{"formula": "Ta2OsAl3", "sg": "P63/mmc", "xc": "r2SCAN", "spin polarization P of the electric current (P < 0 for minority spin) [%]": 0.00, "smallest principal plasma frequency [eV]": 3.44, "maximum directional plasma frequency ωp,max [eV]": 3.58, "resistivity–MFP product [10⁻¹⁶ Ω m²]": 15.1, "minimum ρλ over the transport axes [10⁻¹⁶ Ω m²]": 15.1, "worst-axis ρλ product [10⁻¹⁶ Ω m²]": 15.2}
{"formula": "La2Cu7Al3", "sg": "P2/m", "xc": "r2SCAN", "spin polarization P of the electric current (P < 0 for minority spin) [%]": 0.00, "smallest principal plasma frequency [eV]": 3.86, "maximum directional plasma frequency ωp,max [eV]": 4.64, "resistivity–MFP product [10⁻¹⁶ Ω m²]": 14.3, "minimum ρλ over the transport axes [10⁻¹⁶ Ω m²]": 13.0, "worst-axis ρλ product [10⁻¹⁶ Ω m²]": 16.9}
{"formula": "NaCu2Al3", "sg": "P6/mmm", "xc": "r2SCAN", "spin polarization P of the electric current (P < 0 for minority spin) [%]": 0.00, "smallest principal plasma frequency [eV]": 5.49, "maximum directional plasma frequency ωp,max [eV]": 6.25, "resistivity–MFP product [10⁻¹⁶ Ω m²]": 12.0, "minimum ρλ over the transport axes [10⁻¹⁶ Ω m²]": 10.8, "worst-axis ρλ product [10⁻¹⁶ Ω m²]": 12.7}
{"formula": "YSc3Ni4", "sg": "P21/m", "xc": "r2SCAN", "spin polarization P of the electric current (P < 0 for minority spin) [%]": 0.00, "smallest principal plasma frequency [eV]": 2.16, "maximum directional plasma frequency ωp,max [eV]": 3.47, "resistivity–MFP product [10⁻¹⁶ Ω m²]": 16.5, "minimum ρλ over the transport axes [10⁻¹⁶ Ω m²]": 12.9, "worst-axis ρλ product [10⁻¹⁶ Ω m²]": 30.4}
{"formula": "Ta4Nb2W3", "sg": "P-3m1", "xc": "r2SCAN", "spin polarization P of the electric current (P < 0 for minority spin) [%]": 0.00, "smallest principal plasma frequency [eV]": 6.21, "maximum directional plasma frequency ωp,max [eV]": 7.07, "resistivity–MFP product [10⁻¹⁶ Ω m²]": 6.7, "minimum ρλ over the transport axes [10⁻¹⁶ Ω m²]": 6.3, "worst-axis ρλ product [10⁻¹⁶ Ω m²]": 7.7}
{"formula": "Co2Ge", "sg": "Pnma", "xc": "r2SCAN", "spin polarization P of the electric current (P < 0 for minority spin) [%]": 42, "smallest principal plasma frequency [eV]": 2.81, "maximum directional plasma frequency ωp,max [eV]": 3.74, "resistivity–MFP product [10⁻¹⁶ Ω m²]": 15.7, "minimum ρλ over the transport axes [10⁻¹⁶ Ω m²]": 11.7, "worst-axis ρλ product [10⁻¹⁶ Ω m²]": 21.5}
{"formula": "AuBe5-type ZrNi5", "sg": "F-43m", "xc": "r2SCAN", "spin polarization P of the electric current (P < 0 for minority spin) [%]": 17, "smallest principal plasma frequency [eV]": 2.67, "maximum directional plasma frequency ωp,max [eV]": 2.67, "resistivity–MFP product [10⁻¹⁶ Ω m²]": 18.6, "minimum ρλ over the transport axes [10⁻¹⁶ Ω m²]": 18.6, "worst-axis ρλ product [10⁻¹⁶ Ω m²]": 18.6}
{"formula": "B2 CoAl", "sg": "Pm-3m", "xc": "r2SCAN", "spin polarization P of the electric current (P < 0 for minority spin) [%]": 0.00, "smallest principal plasma frequency [eV]": 4.28, "maximum directional plasma frequency ωp,max [eV]": 4.28, "resistivity–MFP product [10⁻¹⁶ Ω m²]": 19.5, "minimum ρλ over the transport axes [10⁻¹⁶ Ω m²]": 19.5, "worst-axis ρλ product [10⁻¹⁶ Ω m²]": 19.5}
{"formula": "HfRh", "sg": "Pm-3m", "xc": "r2SCAN", "spin polarization P of the electric current (P < 0 for minority spin) [%]": 0.00, "smallest principal plasma frequency [eV]": 7.14, "maximum directional plasma frequency ωp,max [eV]": 7.14, "resistivity–MFP product [10⁻¹⁶ Ω m²]": 6.2, "minimum ρλ over the transport axes [10⁻¹⁶ Ω m²]": 6.2, "worst-axis ρλ product [10⁻¹⁶ Ω m²]": 6.2}
{"formula": "MnNi7", "sg": "P4/mmm", "xc": "r2SCAN", "spin polarization P of the electric current (P < 0 for minority spin) [%]": 72, "smallest principal plasma frequency [eV]": 5.67, "maximum directional plasma frequency ωp,max [eV]": 5.75, "resistivity–MFP product [10⁻¹⁶ Ω m²]": 8.5, "minimum ρλ over the transport axes [10⁻¹⁶ Ω m²]": 8.3, "worst-axis ρλ product [10⁻¹⁶ Ω m²]": 8.9}
{"formula": "SrRhBi", "sg": "P21/c", "xc": "r2SCAN", "spin polarization P of the electric current (P < 0 for minority spin) [%]": 0.00, "smallest principal plasma frequency [eV]": 1.47, "maximum directional plasma frequency ωp,max [eV]": 2.27, "resistivity–MFP product [10⁻¹⁶ Ω m²]": 54.7, "minimum ρλ over the transport axes [10⁻¹⁶ Ω m²]": 40.6, "worst-axis ρλ product [10⁻¹⁶ Ω m²]": 92.3}
{"formula": "YCo3Ga2", "sg": "P6/mmm", "xc": "r2SCAN", "spin polarization P of the electric current (P < 0 for minority spin) [%]": 0.00, "smallest principal plasma frequency [eV]": 1.65, "maximum directional plasma frequency ωp,max [eV]": 2.01, "resistivity–MFP product [10⁻¹⁶ Ω m²]": 31.0, "minimum ρλ over the transport axes [10⁻¹⁶ Ω m²]": 25.8, "worst-axis ρλ product [10⁻¹⁶ Ω m²]": 34.5}
{"formula": "MnCo5Ga4", "sg": "R-3m", "xc": "r2SCAN", "spin polarization P of the electric current (P < 0 for minority spin) [%]": 0.00, "smallest principal plasma frequency [eV]": 0.98, "maximum directional plasma frequency ωp,max [eV]": 4.17, "resistivity–MFP product [10⁻¹⁶ Ω m²]": 14.4, "minimum ρλ over the transport axes [10⁻¹⁶ Ω m²]": 9.8, "worst-axis ρλ product [10⁻¹⁶ Ω m²]": 184.2}
{"formula": "Cu2Sb-type MnAlGe", "xc": "r2SCAN", "spin polarization P of the electric current (P < 0 for minority spin) [%]": 43, "smallest principal plasma frequency [eV]": 3.54, "maximum directional plasma frequency ωp,max [eV]": 3.65, "resistivity–MFP product [10⁻¹⁶ Ω m²]": 20.0, "minimum ρλ over the transport axes [10⁻¹⁶ Ω m²]": 18.8, "worst-axis ρλ product [10⁻¹⁶ Ω m²]": 20.7}
{"formula": "Y2CoAl8", "sg": "P4/mmm", "xc": "r2SCAN", "spin polarization P of the electric current (P < 0 for minority spin) [%]": 0.00, "smallest principal plasma frequency [eV]": 2.74, "maximum directional plasma frequency ωp,max [eV]": 5.16, "resistivity–MFP product [10⁻¹⁶ Ω m²]": 17.7, "minimum ρλ over the transport axes [10⁻¹⁶ Ω m²]": 13.8, "worst-axis ρλ product [10⁻¹⁶ Ω m²]": 40.3}
{"formula": "B2 NiSi", "sg": "Pm-3m", "xc": "r2SCAN", "spin polarization P of the electric current (P < 0 for minority spin) [%]": 0.00, "smallest principal plasma frequency [eV]": 5.91, "maximum directional plasma frequency ωp,max [eV]": 5.91, "resistivity–MFP product [10⁻¹⁶ Ω m²]": 12.4, "minimum ρλ over the transport axes [10⁻¹⁶ Ω m²]": 12.4, "worst-axis ρλ product [10⁻¹⁶ Ω m²]": 12.4}